DFT results

trigonal Hf3S4Te2 (P3m1, #156); rVV10; formation energy from the elements: -1.37 eV per atom
trigonal SrLaPt2Zn2 (P-3m1, #164); PBEsol; formation energy from the elements: -0.74 eV per atom
hexagonal Co5In (P-62m, #189); PBEsol; formation energy from the elements: 0.15 eV per atom
rhombohedral CsScSe2 (R-3m, #166); SevenNet-l3i5 (machine-learned potential); formation energy from the elements: -1.58 eV per atom
tetragonal Zr2TiNbGe2 (P-4m2, #115); PBEsol; formation energy from the elements: -0.79 eV per atom
trigonal Cu2ZrBi2 (P-3m1, #164); PET-OMAD-S (machine-learned potential); formation energy from the elements: -0.11 eV per atom
monoclinic ZrTe2S6 (C2/m, #12); HSE06+D3(BJ); formation energy from the elements: -0.60 eV per atom
hexagonal BaAu5 (P6/mmm, #191); WC; formation energy from the elements: -0.45 eV per atom
cubic Mn3Pb (Fm-3m, #225); PBEsol (remark: not the ground state); formation energy from the elements: 0.58 eV per atom
rhombohedral SrPdBi2O6 (R3, #146); AM05 (remark: doubtful: it includes the strain energy of another functional's geometry); formation energy from the elements: -1.21 eV per atom
In2GaAlP4 (Cm); PBEsol; formation energy from the elements: -0.32 eV per atom
tetragonal Nb3Si2 (P4/mbm, #127); r2SCAN+D3(BJ); formation energy from the elements: -0.74 eV per atom
hexagonal Be2Nb (P6/mmm, #191); PET-MAD-S 1.6 (machine-learned potential); formation energy from the elements: -0.23 eV per atom; vs lab value: Be2Nb (Fd-3m): formation enthalpy = -61.09 kJ/mol (298.15 K)
V2CN (Amm2); vdW-DF-cx; formation energy from the elements: -0.63 eV per atom
triclinic Tl4H4Te3Se (P1, #1); PBEsol+D3(BJ) (remark: doubtful: it includes the strain energy of another functional's geometry); formation energy from the elements: 0.05 eV per atom
monoclinic Ba2YZrO6 (C2/m, #12); r2SCAN; formation energy from the elements: -3.28 eV per atom